Crystal & Symmetry & Case & Theory & Remark & me* [m_e] \\
\hline
NaMg₂AlS₄ & I-42m & - & r²SCAN & - & 0.29 \\
Sc4TeSe5 & C2 & - & r²SCAN & doubtful & 1.23 \\
ZnGa2Se3Te & C2 & - & GGA-PBEsol & - & 0.13 \\
BaRa₃F₈ & Pm-3m & - & HISS & - & 0.46 \\
Al₂GeTe & I-42d & - & GGA-PBEsol & doubtful & 0.32 \\
Hf₃SnS₈ & P2/m & 2D form, N = 2 layers & HSE06+D3(BJ) & - & 0.32 \\
Ag2TeI6 & R-3 & - & DFT-LDA & doubtful & 1.01 \\
chalcopyrite beryllium silicon nitride & - & - & GGA-PBEsol & - & 0.35 \\
W₂Mo₃S₂Se₈ & Cm & - & HSE12s & doubtful & 0.59 \\
AlPSiS & P3m1 & - & HSE06+D3 & - & 0.55 \\
CsTiTe₂ & C2/c & - & sX-LDA & doubtful & 1.25 \\
MgHgS₂ & Pmn2₁ & - & mBEEF & - & 0.23 \\
Cu₂HgSiSeSTe₂ & Cm & - & r²SCAN & - & 0.16 \\
Ba₂LuInO₅ & Cm & - & MGGAC & - & 0.43 \\
Li4ZrTiO6 & C2 & - & mBJ & - & 1.44 \\
Na₂Li₂MgZnTe₄ & Cm & - & HSE & - & 0.19 \\
Ta₄Pt₄AlIn₃ & P-43m & - & GGA-PBEsol & - & 0.21 \\
Ta₂SnO₆ & C2/m & - & GGA-PBEsol & - & 0.91 \\
CoSbO₄ & C2/c & - & r²SCAN & doubtful & 1.17 \\
Rb₂CuAgHfTe₄ & C222 & - & r²SCAN & - & 0.57 \\
CrAlSe3 & P21/m & sheet, 2 layers & HSE & - & 0.92 \\
boron antimonide (BSb) & P4₂/mnm & - & LAK & - & 0.36 \\
InSb₂S₄F & C2/m & - & SOGGA11 & - & 0.33 \\
TeSe₂ & C2 & - & rVV10 & doubtful: it relaxed to a cell whose proportions differ from the given one's by over 8% & 0.08 \\
Hg₂SiGeO₆ & R-3 & - & r²SCAN & - & 0.18 \\
Hf2S3Se & Pm & sheet, 2 layers & rVV10 & - & 0.43 \\
AgAu₃O₆ & P1 & - & r²SCAN & - & 1.26 \\
SnZnSSe & P3m1 & sheet, 3 layers & rVV10 & - & 0.16 \\
AlGa₇Ge₄O₂₀ & P2 & - & r²SCAN & - & 0.32 \\
InTaOBr₄ & C2 & 2D form, N = 4 layers & rVV10 & - & 0.47 \\
InTe & R-3m & sheet, 1 layer & r2SCAN+D3(BJ) & doubtful & 0.16 \\
Al₅P₂Sb₃ & I-4m2 & - & GGA-PBEsol & - & 0.19 \\